Calculated properties

With r2SCAN+rVV10, we obtain for triclinic ordered Mg₀.₇₅Zn₀.₂₅Te in P1, #1 a V/N of 32.0 A^3/atom.

Calculations on Pt3SnBi5 in P31m with r2SCAN yield a V/N of 26.1 A^3/atom.